{"compound": "Sc4IrNi2Zn", "space_group": "R-3m", "method": "r²SCAN+rVV10", "density of states within about 0.4 eV of the Fermi level [states/eV per atom]": 0.595}
{"compound": "Zr₁₀FeSb₅", "space_group": "C2", "method": "LDA", "density of states within about 0.4 eV of the Fermi level [states/eV per atom]": 0.878, "spin polarisation near the Fermi level [%]": -0.12, "largest spin moment on one atom [μB]": 1.201}
{"compound": "ordered Hf₀.₇₅Ti₀.₂₅Al₂", "space_group": "R3m", "system": "substitutional Nb on the Ti site, 1-in-4 replacement", "method": "r²SCAN+D3(BJ)+SOC", "density of states within about 0.4 eV of the Fermi level [states/eV per atom]": 0.384}
{"compound": "MoFeGa", "space_group": "P-62m", "system": "V substituting for Mo, 1 in 9", "method": "HSE12", "remark": "doubtful: this method may have relaxed the cell to another structure than the given one", "density of states within about 0.4 eV of the Fermi level [states/eV per atom]": 0.260}
{"compound": "delta-MoN", "space_group": "P63mc", "system": "Sc substituting for Mo (site 1 of 2), 1 in 16", "method": "HSE06", "density of states within about 0.4 eV of the Fermi level [states/eV per atom]": 0.330}
{"compound": "CaMg8Rh4", "space_group": "C2/m", "system": "neutral Rh interstitial, 26-atom cell", "method": "MGGAC", "density of states within about 0.4 eV of the Fermi level [states/eV per atom]": 0.474}
{"compound": "NiGaSn₂O₆", "space_group": "R3", "method": "GGA-PBEsol", "density of states within about 0.4 eV of the Fermi level [states/eV per atom]": 0.250, "spin polarisation near the Fermi level [%]": -76.08, "largest spin moment on one atom [μB]": 1.317}
{"compound": "Zr₂Pd₉Al", "space_group": "P4/mmm", "system": "neutral Al antisite on the Zr site, 24-atom simulation cell", "method": "HSE06", "density of states within about 0.4 eV of the Fermi level [states/eV per atom]": 0.238}
{"compound": "AuAgBiSe₃", "space_group": "P2₁/m", "method": "GGA-PBEsol", "density of states within about 0.4 eV of the Fermi level [states/eV per atom]": 0.393, "shear modulus (Hill average) [GPa]": 9.04, "Young's modulus (Hill average) [GPa]": 25.08, "Poisson's ratio (Hill average)": 0.387, "longitudinal speed of sound in a polycrystal [km/s]": 2.375, "transverse speed of sound in a polycrystal [km/s]": 1.019}
{"compound": "Ni₅Ge₃", "space_group": "P6₃/mcm", "system": "neutral missing Ni atom (5-fold site), 32-atom simulation cell", "method": "r²SCAN", "density of states within about 0.4 eV of the Fermi level [states/eV per atom]": 0.409}
{"compound": "Ru₆IrAg", "space_group": "P4/mmm", "system": "neutral missing Ir atom, 32-atom simulation cell", "method": "HSE06", "density of states within about 0.4 eV of the Fermi level [states/eV per atom]": 1.030}
{"compound": "V₆PtIn", "space_group": "Pm3̄", "system": "substitutional Pd on the Pt site, 1-in-4 replacement", "method": "HSE06", "density of states within about 0.4 eV of the Fermi level [states/eV per atom]": 0.744}
{"compound": "MgAu₆", "space_group": "P4/mmm", "system": "substitutional In on the Au site (8-fold site), 1-in-24 replacement", "method": "GGA-PBEsol", "density of states within about 0.4 eV of the Fermi level [states/eV per atom]": 0.289}
{"compound": "Ti₃Bi", "space_group": "C2", "system": "neutral missing Bi atom, 32-atom simulation cell", "method": "HSE06", "density of states within about 0.4 eV of the Fermi level [states/eV per atom]": 0.668}
{"compound": "Zr₆NbC₇", "space_group": "R3̄m", "system": "neutral missing C atom (site 4 of 4), 42-atom simulation cell", "method": "GGA-PBEsol", "density of states within about 0.4 eV of the Fermi level [states/eV per atom]": 0.238}
{"compound": "HfZr₂Ti₅N₄", "space_group": "Pmm2", "method": "HSE06", "density of states within about 0.4 eV of the Fermi level [states/eV per atom]": 0.360}
{"compound": "Mg₁₃Ag₂", "space_group": "P1̄", "system": "substitutional Cd on the Ag site, 1-in-6 replacement", "method": "HSE06", "density of states within about 0.4 eV of the Fermi level [states/eV per atom]": 0.311}
{"compound": "Sc₇Ge₂Te₂", "space_group": "Imm2", "system": "neutral Ge interstitial, 33-atom simulation cell", "method": "GGA-PBEsol", "density of states within about 0.4 eV of the Fermi level [states/eV per atom]": 0.952}
{"compound": "Rh₄CuAl₃", "space_group": "Pmmm", "system": "substitutional Pt on the Rh site (next to 8 Al and 6 Rh), 1-in-16 replacement", "method": "LDA", "density of states within about 0.4 eV of the Fermi level [states/eV per atom]": 0.383}
{"compound": "Ru₂Co₂NiSi₁₀", "space_group": "C2/m", "method": "r²SCAN", "density of states within about 0.4 eV of the Fermi level [states/eV per atom]": 0.263}
{"compound": "CaNbSn", "space_group": "I4/mmm", "method": "GGA-PBEsol", "density of states within about 0.4 eV of the Fermi level [states/eV per atom]": 0.616, "shear modulus (Hill average) [GPa]": 23.65, "Young's modulus (Hill average) [GPa]": 63.60, "elastic constant C11 [GPa]": 88.84, "elastic constant C12 [GPa]": 85.21, "elastic constant C13 [GPa]": 40.68}
{"compound": "V₂MoAu", "space_group": "P4/mmm", "system": "substitutional Zn on the Au site, 1-in-8 replacement", "method": "WC", "density of states within about 0.4 eV of the Fermi level [states/eV per atom]": 1.054}
{"compound": "Ca3Cu2Mn2Sb4", "space_group": "P-3m1", "system": "neutral Ca vacancy (9-fold site), 33-atom cell", "method": "r²SCAN", "density of states within about 0.4 eV of the Fermi level [states/eV per atom]": 0.205, "spin polarisation near the Fermi level [%]": -5.14, "net spin moment of the cell [μB]": 0.413, "largest spin moment on one atom [μB]": 4.070}
{"compound": "Ag5Al3", "space_group": "Cm", "system": "neutral H interstitial, 32-atom cell", "method": "HISS", "density of states within about 0.4 eV of the Fermi level [states/eV per atom]": 0.174}
{"compound": "6R-calcium disilicide", "space_group": "R3̄m", "method": "SCAN+rVV10", "density of states within about 0.4 eV of the Fermi level [states/eV per atom]": 0.149}
{"compound": "pentaniobium trisilicide", "space_group": "I4/mcm", "method": "r²SCAN+SOC", "density of states within about 0.4 eV of the Fermi level [states/eV per atom]": 0.394}
{"compound": "Ta5Rh", "space_group": "Cmmm", "method": "r²SCAN", "density of states within about 0.4 eV of the Fermi level [states/eV per atom]": 0.746}
{"compound": "NbRh₂Cu", "space_group": "P4/mmm", "system": "neutral missing Cu atom, 32-atom simulation cell", "method": "r²SCAN+SOC", "density of states within about 0.4 eV of the Fermi level [states/eV per atom]": 0.279}
{"compound": "V3Co", "space_group": "Pm-3n", "method": "GAM", "density of states within about 0.4 eV of the Fermi level [states/eV per atom]": 1.108}
{"compound": "LaRhP", "space_group": "I41md", "system": "Sr substituting for La, 1 in 10", "method": "GGA-PBEsol", "density of states within about 0.4 eV of the Fermi level [states/eV per atom]": 0.579}
{"compound": "WRuGe₂", "space_group": "Fm3̄m", "method": "GGA-PBEsol", "density of states within about 0.4 eV of the Fermi level [states/eV per atom]": 1.077}
{"compound": "Pd₇ZnAs₂Te₂", "space_group": "I4/mmm", "system": "substitutional Bi on the As site, 1-in-4 replacement", "method": "MS1", "density of states within about 0.4 eV of the Fermi level [states/eV per atom]": 0.420}